Calculated properties

## thermal ALD of TiSi2 on Si-terminated C49-TiSi2(021) (axes a < c < b) from Ti(N(CH3)2)3Cp, then SiH2Cl2, doses: 10 Pa for 2 s then 100 Pa for 10 s, with 5 s purges
a mean-field microkinetic model on r²SCAN+rVV10//rev-vdW-DF2 (worse than guessing on published processes) results
remark: this model missed its lab check; the model has no sink for the precursor's carbon, so any that stays limits growth; some by-products' volatility is assumed; no growth of TiSi2, with solid SiC favoured; that may be false, as this functional puts deposition too far uphill
net growth per cycle (GPC) of Si at 200 °C: 0.00 atoms/nm²
net growth per cycle (GPC) of Ti at 200 °C: 0.00 atoms/nm²
net growth per cycle (GPC) of Si at 300 °C: 0.00 atoms/nm²
net growth per cycle (GPC) of Ti at 300 °C: 0.00 atoms/nm²
net growth per cycle (GPC) of Si at 400 °C: 0.00 atoms/nm²
net growth per cycle (GPC) of Ti at 400 °C: 0.00 atoms/nm²

## thermal ALD, film: Mo3Si, starting surface: Mo3Si(110), Si-terminated, pulse sequence: Mo(C6H6)2, SiH4, H2, doses: 10 Pa for 2 s then 100 Pa for 10 s then 100 Pa for 10 s, with 5 s purges
a mean-field microkinetic model on rev-vdW-DF2 (worse than guessing on published processes) results
remark: this model missed its lab check; the model has no sink for the precursor's carbon, so any that stays limits growth; self-limited growth, off the film's composition, with solid SiC favoured
net growth per cycle (GPC) of Si at 300 °C: 1.0 atoms/nm²

## thermal ALD of Ti5Si3 on Si/Ti-terminated Ti5Si3(0001) from TiF4, then Si2Cl6, then H2, doses: 10 Pa for 2 s then 100 Pa for 10 s then 100 Pa for 10 s, with 5 s purges
a mean-field microkinetic model on rev-vdW-DF2 (worse than guessing on published processes) results
remark: this model missed its lab check; some by-products' volatility is assumed; etching; that may be false, as this functional puts deposition too far uphill; the amount may depend on the film's assumed reach
net growth per cycle (GPC) of Si at 300 °C: -0.66 atoms/nm²
net growth per cycle (GPC) of Ti at 300 °C: -1.1 atoms/nm²
net growth per cycle (GPC) of Si at 400 °C: -5.6 atoms/nm²
net growth per cycle (GPC) of Ti at 400 °C: -9.4 atoms/nm²

## thermal ALD of Ni2Si on Ni-terminated δ-Ni2Si(100) (axes b < a < c) from Ni(dmap)2, then SiHCl3, then H2, doses: 10 Pa for 2 s then 100 Pa for 10 s then 100 Pa for 10 s, with 5 s purges, dmap: 1-dimethylamino-2-propoxide
a mean-field microkinetic model on r²SCAN+rVV10//rev-vdW-DF2 (worse than guessing on published processes) results
remark: this model missed its lab check; growth from the precursor alone may be false; the model has no sink for the precursor's carbon, so any that stays limits growth; some by-products' volatility is assumed; self-limited growth; not yet steady
net growth per cycle (GPC) of Si at 100 °C: 0.27 atoms/nm²

## PtSi deposition on the Si-terminated (011) face of PtSi (indexed with b < a < c) by thermal ALD with successive exposures to Pt(CH3)2(CO)2 and SiH2Cl2, doses: 10 Pa for 2 s then 100 Pa for 10 s, with 5 s purges
a mean-field microkinetic model on optB88-vdW//rev-vdW-DF2 (worse than guessing on published processes) results
remark: this model missed its lab check; growth from the precursor alone may be false; the model has no sink for the precursor's carbon, so any that stays limits growth; saturation is unsure, as dense layers rebuild the surface; unlimited, CVD-like growth from an endless supply of gas, off the film's composition, with solid C favoured
net growth per cycle (GPC) of Si at 400 °C: 0.0061 atoms/nm²

## thermal ALD of TiSi on Si-terminated TiSi(210) (axes b < c < a) from Ti(CH3)2Cp2, then SiH4, then H2, doses: 10 Pa for 2 s then 100 Pa for 10 s then 100 Pa for 10 s, with 5 s purges
a mean-field microkinetic model on RPBE//rev-vdW-DF2 (worse than guessing on published processes) results
remark: this model missed its lab check; growth from the precursor alone may be false; the model has no sink for the precursor's carbon, so any that stays limits growth; no growth of TiSi; that may be false, as this functional puts deposition too far uphill
net growth per cycle (GPC) of Si at 100 °C: 0.00 atoms/nm²
net growth per cycle (GPC) of Ti at 100 °C: 0.00 atoms/nm²
net growth per cycle (GPC) of Si at 200 °C: 0.00 atoms/nm²
net growth per cycle (GPC) of Ti at 200 °C: 0.00 atoms/nm²
net growth per cycle (GPC) of Si at 300 °C: 0.00 atoms/nm²
net growth per cycle (GPC) of Ti at 300 °C: 0.00 atoms/nm²

## CoSi2 film grown by thermal ALD from sequential Co(CO)3(NO) and SiH2Cl2 exposures, in that order, on Si-terminated CoSi2(111), doses: 10 Pa for 2 s then 100 Pa for 10 s, with 5 s purges
a mean-field microkinetic model on optB88-vdW//rev-vdW-DF2 (worse than guessing on published processes) results
remark: this model missed its lab check; the model has no sink for the precursor's carbon, so any that stays limits growth; some by-products' volatility is assumed; saturation is unsure, as dense layers rebuild the surface; no growth of CoSi2, with solid Si3N4 favoured; that may be false, as this functional puts deposition too far uphill
net growth per cycle (GPC) of Si at 200 °C: 0.0077 atoms/nm²

## thermal ALD of ZrSi2 on Si-terminated ZrSi2(021) (axes c < a < b) from Zr(CH3)2Cp2, then SiH3Cl, doses: 10 Pa for 2 s then 100 Pa for 10 s, with 5 s purges
a mean-field microkinetic model on optB88-vdW//rev-vdW-DF2 (worse than guessing on published processes) results
remark: this model missed its lab check; the model has no sink for the precursor's carbon, so any that stays limits growth; no growth of ZrSi2, with solid SiC favoured; that may be false, as this functional puts deposition too far uphill
net growth per cycle (GPC) of Si at 100 °C: 0.00 atoms/nm²
net growth per cycle (GPC) of Zr at 100 °C: 0.00 atoms/nm²
net growth per cycle (GPC) of Si at 200 °C: 0.00 atoms/nm²
net growth per cycle (GPC) of Zr at 200 °C: 0.00 atoms/nm²
net growth per cycle (GPC) of Si at 300 °C: 0.00 atoms/nm²
net growth per cycle (GPC) of Zr at 300 °C: 0.00 atoms/nm²